Q: What does r²SCAN+rVV10 give for the reaction Cu(OCH3)* → Cu vacancy + Cu(OCH3)(g) at a top Cu atom (originally bonded to 3 Cl) on (110) CuCl surface (1.60 nm² slab cell) (remark: not checked against measurements; the whole slab distorted, so it may not be the real surface)?
A: The desorption energy of the etch product is 3.41 eV.

Task: estimate the r²SCAN+rVV10 result for one Kr atom in glassy Al2SiO5 (deepest energy well in a single cell, centered 2.91 Å from the closest atom of the undisturbed matrix, with a closest contact of 3.01 Å between Kr and O) (remark: not checked against measurements; a learned potential made the glass).
Answer: solution energy (from the free gas, negative if bound) -0.22 eV and zero-point correction to the solution energy 0.01 eV

Task: estimate the HSE06-D3(BJ)//r²SCAN+rVV10 with a ωB97M-V cluster correction result for the reaction O-Zr(C5H5)(NMe2)2* + NH3 → O-Zr(NH2)(NMe2)2* + CpH (co-reactant's ligand exchange; following O-H* + ZrCp(NMe2)3 → O-Zr(C5H5)(NMe2)2* + HNMe2; the grafted Zr is bonded to one O of the surface) on α-cristobalite SiO2(101) with 4.9 single silanols per nm² (1.63 nm² cell) (remark: r2SCAN+rVV10 missed its lab check on barriers; a barrierless path may exist; a higher saddle may lie on the way).
Answer: activation barrier (from the adsorbed state) 1.84 eV, transition-state energy (relative to the separated reactants) 1.18 eV, reverse barrier (from the adsorbed products) 0.66 eV and overall barrier (largest rise from any state to a later one, desorption included) 1.84 eV

Q: What does RPBE on rescaled rev-vdW-DF2 geometries give for subsurface interstitial H under the Si/Ti-terminated C54-TiSi2(131) surface (axes a < b < c, 1.4 H atoms/nm², most stable site up to 2.15 Å deep) (remark: the same calculation in rev-vdW-DF2 missed its lab check on pure metals)?
A: The absorption energy (H taken from gaseous ½ H2, negative if exothermic) is 0.57 eV and the energy relative to H on the surface is 0.70 eV.

Q: What does r²SCAN+rVV10 give for the reaction H2O(g) + Cl* → OH* + HCl(g) (exchange with a surface group; the molecule's H atom bonds to the surface group's Cl atom, and the rest of the molecule stays on the surface) at a surface Al atom on otherwise clean AlN(10-10) (a neighbouring N bears H, 1.23 nm² cell) (remark: not checked against measurements; a barrierless path may exist; the saddle may be that of another motion)?
A: The activation barrier (from the adsorbed state) is 0.28 eV, the transition-state energy (relative to the separated reactants) is 0.26 eV, the reverse barrier (from the adsorbed products) is 0.41 eV and the overall barrier (largest rise from any state to a later one, desorption included) is 0.81 eV.

Q: What does optB86b-vdW on r²SCAN geometries give for Ir migration by the vacancy mechanism in Ti in P63/mmc (on Ti's site, paired with a vacancy of Ti) (remark: the same calculation in r2SCAN missed its lab check on differences between solutes; a lower path may be missing)?
A: The activation energy of diffusion with equilibrium vacancies is 2.78 eV and the activation energy of diffusion at a fixed vacancy concentration is 0.60 eV.

Q: What does harmonic transition-state theory on RPBE//rev-vdW-DF2 give for the reaction O3* → O2* + O* on Ir(111) precovered with 1.9 hfac per nm² (1.61 nm² cell, hfac: hexafluoroacetylacetonate) (remark: no saddle, as the path falls straight to the products)?
A: The log10 of the backward rate constant in s⁻¹ (300 °C, per site at unit coverages) is -5.4 and the log10 of the reaction probability per collision from the gas (300 °C, if the layer doesn't block it) is 0.0.

Q: What does rev-vdW-DF2 on r²SCAN+rVV10 geometries give for the reaction Y-O + HCl → Y-Cl + H-O of one molecule with one Y-O bond in amorphous Y2O3 (at one 2.32 Å bond picked for a low transition state, with the attacked Y bonded to 6 O, and the leaving O to 3 Y at angles of 96° and 131° to the bond) (remark: the same calculation in r2SCAN+rVV10 missed its lab check on reaction energies; a learned potential made the glass; other bonds change too; the search is unsure in glasses with a metal; the molecule falls apart with no barrier)?
A: The reaction energy (from the free gas and the empty glass, negative if favourable) is -1.09 eV.

Q: What does HSE06 give for Li and Ta co-doped wurtzite GaN (16.7% and 16.7% of cation sites, respectively) (fully relaxed, single Ga32Li8Ta8N48 SQS) (remark: not checked against measurements)?
A: The static permittivity perpendicular to c (at fixed strain) is 11.76 and the static permittivity along c (at fixed strain) is 15.92.

Q: What does rev-vdW-DF2 give for C migration toward the surface in the N-terminated ε-phase TaN(10-11) slab (1.2 C/nm², most stable site at 2.15–4.3 Å depth → most stable site at depth ≤ 2.15 Å) (remark: not checked against measurements; metastable, as a structure with a displaced host atom lies lower; the saddle leads to a state with a displaced host atom; not the effective barrier, as the route passes a lower minimum that would trap the atom)?
A: The energy of the saddle point relative to the starting site (without zero-point energy) is 0.15 eV.

Task: estimate the LDA result for rutile TiO2 with 1 In for Ti and 1 P for Ti in 16 formula units (lowest arrangement found, stress-free, space group Cm, the ideal rutile cell's axes a ≤ b) (remark: not checked against measurements).
Answer: lattice constant a 4.555 Å, lattice constant b 4.555 Å, lattice constant c 2.923 Å, volume per formula unit 30.32 Å³ and largest deviation of a cell angle from 90° 0.7 degrees

Task: estimate the r2SCAN result for an O atom (bonded to 1 In, 1 Ga and 1 Zn; 2.15 Å from the defect) at interstitial H (charge +1; as a hydroxyl; nearest metals Zn at 2.4 Å, In at 2.5 Å, Zn at 2.7 Å, In at 2.8 Å and Ga at 2.8 Å) in amorphous oxide with a metal composition of In:Ga:Zn = 3:1:2 (remark: such values missed their lab check; a learned potential made the glass; the sign means little, as η is near 1).
Answer: quadrupole coupling C_Q of ¹⁷O 3.88 MHz and field-gradient asymmetry η 0.97

Task: estimate the r²SCAN+rVV10 on rev-vdW-DF2 geometries result for an ordered monolayer of the aminosilane C14H16F17NSi (O-H* + R-SiMe2(NMe2) → O-SiMe2R* + HNMe2, R = 1H,1H,2H,2H-perfluorodecyl) on Si(111), with one OH on each top Si atom (remark: this kind of calculation missed its lab check).
Answer: packing density with the lowest energy per molecule (out of 2.23, 2.61 and 3.13) 2.23 molecules/nm²

Task: estimate the rev-vdW-DF2//r²SCAN+rVV10 result for the removal of one surface atom as ZrI(g) on initially unpassivated ZrN(100) with iodine adsorbed to an areal density of 1.2 atoms/nm² (0.84 nm² slab cell) (remark: not checked against measurements; an upper bound).
Answer: removal energy (at the easiest site found, with any ligands taken from the surface) 9.21 eV

Q: What does rev-vdW-DF2 with HSE06 band edges give for Be on Sb's site in rhombohedral Sb2Te3 in R-3m (with the pure elements as reservoirs) (remark: an unsure finite-size correction; not checked against measurements)?
A: The formation energy with Fermi level in mid gap is 0.13 eV and the most stable charge with Fermi level in mid gap is -1 e.

Q: What does r²SCAN ΔSCF give for a gallium–fluorine defect pair (Ga_Si–F_C) in 4H-CSi (4H polytype, charge +2, on the Si site with 4 C at 1.89 to 1.90 Å and the C site with 4 Si at 1.89 Å, atom: C with 3 Si at 1.85 to 1.88 Å and 1 Ga at 1.93 Å, 1.9 Å from the defect) (remark: such values missed their lab check)?
A: The core-level C 1s binding-energy shift (relative to the same site in the perfect crystal) is 0.45 eV, the core-level C 1s binding-energy shift (relative to the mean over C's sites in the perfect crystal) is 0.47 eV, the initial-state part of the C 1s shift (relative to the same site in the perfect crystal) is 0.53 eV and the final-state (screening) part of the C 1s shift (relative to the same site in the perfect crystal) is -0.08 eV.

Q: What does PBEsol (partly with r²SCAN force constants) + T-matrix and Boltzmann transport give for copper substituting for tin in rutile O2Sn in No. 136 (defect conc. 1E20/cm3, q = -1, 2 unpaired e⁻, excl. free-carrier scattering) (remark: the same calculation in r2SCAN missed its lab check on dopants that give free carriers; leaves out scattering by the defect's spin or reorientation)?
A: The mean phonon-defect scattering rate from the mass change alone (1.5 THz) is 0.20 ns⁻¹, the mean phonon-defect scattering rate from the mass change alone (2 THz) is 0.71 ns⁻¹, the mean phonon-defect scattering rate from the mass change alone (3 THz) is 5.9 ns⁻¹, the mean phonon-defect scattering rate from the mass change alone (4 THz) is 23 ns⁻¹, the mean phonon-defect scattering rate from the mass change alone (6 THz) is 25 ns⁻¹ and the mean phonon-defect scattering rate from the mass change alone (8 THz) is 44 ns⁻¹.

Q: What does r²SCAN+rVV10 give for Ge(111) whose top Ge atoms each carry one H, after 7.2 O per nm² have adsorbed (1.25 nm² slab cell) (remark: this method missed its lab check on level shifts)?
A: The shift of the vacuum level from the unmodified surface (against the potential deep in the slab) is 0.51 eV.

Task: estimate the rev-vdW-DF2 result for the band of the bend of CH bonded to two C and Ru (mixed with the C-C stretch of CH bonded to two C and Ru; the 4th highest in wavenumber of 7 such; 6 modes per cell) at the reacting site after the step RuCp2 → Ru(C5H5)* + C5H5* on bare Ru(0001) surface (1.0 nm² per periodic cell) (remark: such values missed their lab check in r2SCAN+rVV10; the product may have lower forms).
Answer: harmonic wavenumber (intensity-weighted mean) 1025 cm-1

Q: What does r²SCAN ΔSCF on r²SCAN+rVV10 geometries give for a C atom (in C8H26HfN4; bonded to 3 H and N; C-N 1.45 Å; one of 7 alike) of reacted Hf(NMe2)4 (turned into C8H26HfN4 (with H2 from the slab, on O)) on Ta2O5 (amorphous, 4.7 surface OH per nm²) (θ = 0.79 nm⁻²) (remark: not checked against measurements; one small patch, and a learned potential made the glass; the surface is metastable, as it has a lower form; other products may be lower)?
A: The core-level C 1s binding-energy shift (relative to C bonded to 3 H and N in gaseous Hf(NMe2)4, a mean over 8 such atoms) is -0.09 eV, the initial-state part of the C 1s shift (relative to C bonded to 3 H and N in gaseous Hf(NMe2)4, a mean over 8 such atoms) is 0.76 eV and the final-state (screening) part of the C 1s shift (relative to C bonded to 3 H and N in gaseous Hf(NMe2)4, a mean over 8 such atoms) is -0.85 eV.

Task: estimate the PBEsol on HSE06 geometries result for manganese substituting for zirconium in m-O2Zr (charge 0, spin 3/2, about C1 symmetry, nucleus: Mn with 6 O at 1.84 to 2.16 Å, part of the defect and with the most spin) (remark: not checked against measurements).
Answer: quadrupole coupling eQVzz/h of ⁵⁵Mn -15.7 MHz

Task: estimate the r2SCAN result for an extra C atom in amorphous Ru72B28 (in one cell, at the most stable site, with nearby atoms Ru 1.96, Ru 2.02, Ru 2.03, Ru 2.06, Ru 2.26, Ru 2.37 Å away) (remark: a most stable site has a host atom moved to another place, and a lower one may have been missed; a learned potential made the glass).
Answer: Bader charge of C -0.73 e, rough partial volume of C 4.4 Å³ and largest displacement of a host atom (one of B) 4.95 Å

Task: estimate the G0W0@ωB97X-D3(BJ)//ωB97X-D3(BJ) result for gaseous CrO2(NMe2)2 (name: bis(dimethylamido)dioxochromium) (remark: not checked against measurements).
Answer: binding energy of occupied level 1 (counted from the highest, with levels of like energy grouped) 8.2 eV, binding energy of occupied level 2 (counted from the highest, with levels of like energy grouped) 9.8 eV, binding energy of occupied level 3 (counted from the highest, with levels of like energy grouped) 10.7 eV, binding energy of occupied level 4 (counted from the highest, with levels of like energy grouped) 11.4 eV, binding energy of occupied level 5 (counted from the highest, with levels of like energy grouped) 12.1 eV and binding energy of occupied level 6 (counted from the highest, with levels of like energy grouped) 12.2 eV

Q: What does r2SCAN give for an In atom (bonded to 6 O; 3.87 Å from the defect) at an O vacancy with one H 3.8 Å away (charge -1; as H on metal; the missing O was bonded to 3 In; the metals nearest to the vacant site are In at 1.8 Å, In at 1.9 Å, In at 2.2 Å, In at 3.5 Å and In at 3.5 Å) in non-crystalline In2O3 (remark: not checked against measurements; a learned potential made the glass; it may ionize in a larger cell; metals trap two of the electrons, and in HSE06 such forms are almost never as stable as charge +1; without the cell's charged background, about 0.2 eV higher per unit of positive charge; with the core hole its sign may differ)?
A: The initial-state In 1s binding-energy shift (relative to its element's mean in the defect-free film) is -0.10 eV and the initial-state In 1s binding-energy shift (relative to the same atom without the defect) is 0.02 eV.

Q: What does transition-state theory on r²SCAN+rVV10 give for one F atom on free-standing graphene with a single C vacancy whose 3 rim atoms are replaced by N (remark: not checked against measurements; the atom probably desorbs more easily than it passes; rough, by a factor of ten or more; no tunnelling)?
A: The log10 of the rate of crossing the barrier through the sheet in s⁻¹ (from where it lands, 25 °C) is -54.1, the log10 of the prefactor for crossing the barrier through the sheet in s⁻¹ (from where it lands, 25 °C) is 12.3, the log10 of the rate of crossing the barrier through the sheet in s⁻¹ (from where it lands, 400 °C) is -17.0 and the log10 of the prefactor for crossing the barrier through the sheet in s⁻¹ (from where it lands, 400 °C) is 12.5.

Q: What does r²SCAN-D4/SMD//B3LYP-D4 with 12 explicit outer waters give for the ionization equilibrium [Pt(C5H7O2)(H2O)2]⁺ ⇌ H⁺ + [Pt(C5H7O2)(OH)(H2O)] in aqueous media (ligand, in any protonation state: acetylacetonate) (remark: the same calculation in ωB97M-V/SMD missed its lab check; the method's mean absolute error on like measurements is 2.6 log units)?
A: The pKa at 25 °C is 1.5.

Task: estimate the DLPNO-CCSD(T)/CBS//B3LYP-D4 plus ωB97M-V/SMD solvation with no outer waters result for the displacement of 3 H2O from aqueous [Sn(SO4)(H2O)3] by SO4²⁻ to form [Sn(SO4)2]²⁻ (ligand, in any protonation state: sulfate) (remark: the same calculation in ωB97M-V/SMD missed its lab check; the method's mean absolute error on like measurements is 9.5 log units).
Answer: log10 of the binding constant at 25 °C 12.6

Task: estimate the r²SCAN + T-matrix and Boltzmann transport result for copper substituting for hafnium in monoclinic HfO2 (charge -2, 1 unpaired electron, Cu relaxed off the site, no free-carrier scattering, 1e20 defects/cm³, axes a < b < c) (remark: this method missed its lab check on dopants that give free carriers; the defect's scattering is probably a little low; leaves out scattering by the defect's spin or reorientation; the host's anharmonic force constants fit less well than usual).
Answer: lattice thermal conductivity at 300 K (along a) 10.4 W/(m K), lattice thermal conductivity at 300 K (along b) 11.6 W/(m K) and lattice thermal conductivity at 300 K (perpendicular to a and b) 8.87 W/(m K)

Task: estimate the r2SCAN result for an O atom (bonded to 2 Ga and 1 Zn; 3.29 Å from the defect) at interstitial H (charge +1; as a hydroxyl; nearest metals Ga at 2.5 Å, Zn at 2.5 Å, Zn at 2.8 Å, Ga at 3.0 Å and Zn at 3.3 Å) in amorphous gallium-zinc oxide (1:2 Ga:Zn) (remark: not checked against measurements; a learned potential made the glass; includes a lasting rearrangement of the glass; without the cell's charged background, about 0.2 eV higher per unit of positive charge; with the core hole its sign may differ).
Answer: initial-state O 1s binding-energy shift (relative to its element's mean in the defect-free film) 0.19 eV and initial-state O 1s binding-energy shift (relative to the same atom without the defect) 0.09 eV

Task: estimate the HSE06 result for O_i close to the Si(111)–SiO2 boundary (d = 2.9 Å into a-SiO2 (interface 1), coordination 1 O + 1 Si for charge 0 and 2 Si for charge -2) (remark: one site in one model).
Answer: net spin moment (charge state -2) 0.00 μB, length of the O atom's shortest bond, to Si (charge state -2) 1.585 Å and intrinsic atomic orbital (IAO) charge of the O atom (charge state -2) -0.95 e

Q: What does DD-PBE0 on HSE06 geometries give for Al on Mg's site next to a vacancy of Mg in MgO in Fm-3m (charge 0, spin 1/2, about Cs symmetry, nucleus: O with 5 Mg at 2.14 to 2.22 Å, with the most spin) (remark: HSE06, which gave the structure, may spread the hole too far; its structure isn't quite that of the measured centre)?
A: The isotropic ¹⁷O hyperfine coupling a is -53.4 MHz, the axial ¹⁷O hyperfine coupling b (A∥ = a + 2b) is -125 MHz, the quadrupole coupling eQVzz/h of ¹⁷O is -15.9 MHz and the net spin on the atom (in its Voronoi cell) is 0.849 electrons.

Task: estimate the RPBE//rev-vdW-DF2 result for the reaction Mo(CH2CHCH2)Cp(CO)2* + H* → Mo(CH2CHCH2)(CO)2* + CpH* on Mo(110) precovered with 11.4 H per nm² (slab cell with a surface area of 1.75 nm²) (remark: an adsorbed state may be short-lived; the barrier may be too high, as the path starts above the reactants' lowest state; only an estimate, as no saddle converged).
Answer: activation barrier from the separately adsorbed reactants 2.51 eV